First-principles data

Formula  Space group  Case  Functional  Remark  Result
reaction Ti(N(CH3)2)4(g) + 3/2 [AlCl3]2(g) + 5/2 H2(g) → Al3Ti(s) + 4 CH3NCH2(g) + 9 HCl(g)  -  -  ωB97M-V with measured sublimation enthalpies and rev-vdW-DF2's formation energy of the solid  this method missed its lab check  heat of reaction at 298 K (ΔH) 15.24 eV
Cu self-adatom at a close-packed step on Cu(100), Ti impurities filling alternate edge positions  -  -  transition-state theory on RPBE with PBEsol's prefactor  the same calculation in r2SCAN+rVV10 missed its lab check on barriers; the added element's arrangement is assumed; the prefactor is assumed, and may be tenfold off  step-edge exchange rate per path for adatom descent at 25 °C 2.5e+08 s⁻¹; step-edge exchange rate per path for adatom descent at 100 °C 1.7e+09 s⁻¹; step-edge exchange rate per path for adatom descent at 250 °C 1.6e+10 s⁻¹; step-edge exchange rate per path for adatom descent at 400 °C 5.3e+10 s⁻¹
gas-phase dissociative electron attachment e⁻ + PMe2(OSiMe3) → PMe2⁻ + OSiMe3  -  -  r2SCAN-D4//ωB97X-D3(BJ)  not checked against measurements  E$_{th}$ (thermochemical, 0 K) 3.55 eV
wurtzite AlN  P63mc  interstitial C, in its lowest form at each charge  DFT-r2SCAN  the spin is unsure; not checked against measurements  (+/0) level relative to the valence band maximum 2.21 eV; pressure coefficient of ε(+1/0) − E$_V$ -2 meV/GPa; d[E$_C$ − ε(+1/0)]/dP 44 meV/GPa
the Σ67 (337)[1-10] symmetric tilt grain boundary in diamond-cubic Ge  -  -  DFT-r2SCAN  not checked against measurements; a lower structure may exist; may depend on the cell's size  work of separation W$_{sep}$ to relaxed, clean crystal surfaces 1.85 J/m2
InGaZnO$_4$ (amorphous, low density, 5.24 g/cm³)  -  Zn atom (bonded to 4 O; to 3 O without the defect; 2.79 Å from the defect) at interstitial H (charge -1; as a hydroxyl; nearest metals Ga at 2.5 Å, In at 2.6 Å, Zn at 2.8 Å, In at 3.0 Å and In at 3.1 Å)  DFT-r2SCAN  not checked against measurements; a learned potential made the glass; metals trap two of the electrons, and in HSE06 such forms are almost never as stable as charge +1; without the cell's charged background, about 0.2 eV higher per unit of positive charge; with the core hole its sign may differ  initial-state contribution to the Zn 1s binding energy shift from the average over Zn atoms in the defect-free film 0.23 eV; initial-state chemical shift of the Zn 1s XPS binding energy from the same atom's defect-free value -0.10 eV
diamond-structure Ge (Fd-3m) in which Al replaces 1.85% of the atoms (N_Al = 8.1×10²⁰ cm⁻³)  -  periodic charge-neutral doping, pristine r2SCAN lattice constants, SOC not included, using the L-valley conduction band edge  LAK on r2SCAN geometries  the same calculation in HSE06 missed its lab check  shift of the absorption edge to higher energy 0.628 eV; m*$_h$,opt 0.307 m0; bare plasma frequency ω$_p$ 1.91 eV
(Mg, Hf)-codoped w-Al$_{0.67}$Sc$_{0.33}$N with Mg on 8.33% and Hf on 8.33% of cation sites  -  zero stress, single Al$_{24}$Sc$_{16}$Hf$_4$Mg$_4$N$_{48}$ SQS, homogeneous polarization switching via the nonpolar h-BN-like phase  DFT-r2SCAN  not checked against measurements  polarisation switching barrier 33.5 meV per formula unit; ΔE(reversed − initial), same dopant site occupancy 4.7 meV per formula unit; half the switched polarization along c 92.3 μC/cm²
gas-phase reaction AsH2(NCO) → AsH + HNCO  -  -  transition-state theory on ωB97M-V//PBE0-D3(BJ)  not checked against measurements; the products need a change of spin  log10 of the first-order rate coefficient at the high-pressure limit, in s⁻¹, at 200 °C -10.5; log10 of the first-order rate coefficient at the high-pressure limit, in s⁻¹, at 300 °C -6.3; log10 of the first-order rate coefficient at the high-pressure limit, in s⁻¹, at 400 °C -3.3
Si0.5Ge0.5(100)-(2×1), with one Cl on each dimer atom  -  one impact of a neutral 25 eV Ar atom, incident along the normal, aimed at a point 0.1 Å from the highest atom, which is Cl, on a line that passes 0.10 Å from Cl 2.0 Å above the top and 0.75 Å from Ge at the top, slab at 0 K, depths below the host's highest atom, negative above it  r2SCAN molecular dynamics  one trajectory, not a mean  distance between the projectile and the closest atom at time 1.2 fs 3.67 angstrom; distance between the projectile and the closest atom at time 7.1 fs 3.02 angstrom; distance between the projectile and the closest atom at time 13 fs 2.38 angstrom; distance between the projectile and the closest atom at time 19.3 fs 1.79 angstrom; distance between the projectile and the closest atom at time 25.9 fs 1.58 angstrom; distance between the projectile and the closest atom at time 38.2 fs 2.24 angstrom
the aqueous cleavage of the Si-O bond of SiF3-OSiH3 (a cluster model of SiO2) by HCl  -  3 further explicit waters, etchant at 1 mol/L, its parts already together, associative path  ωB97M-V/C-PCM//B3LYP-D4  this method missed its lab check  G$_{rel}$ of the reactant complex (RC) at 25 °C, with the infinitely separated reactants set to zero 28.6 kJ/mol; activation free energy from the separated reactants to the first transition state (Si–O bond formation) at 25 °C 46.7 kJ/mol; relative free energy ΔG of the adduct IM1 at 25 °C (separated reactants taken as zero) 44.9 kJ/mol; G$_{rel}$ of the 2nd TS (H transfer, 25 °C, reference: reactants at infinite separation) 72.9 kJ/mol; ΔG(IM2) relative to isolated reactants (adduct, T = 25 °C) 52.6 kJ/mol; G$_{rel}$ of TS3 (forming Si···Cl bond, 2 H transfers, zero at separated reactants, 25 °C) 75.3 kJ/mol
gaseous SnH2(iPr)  -  name: dihydrido(isopropyl)tin  ωB97M-V without VV10//ωB97X-D3(BJ)  -  dipole moment μ 1.10 D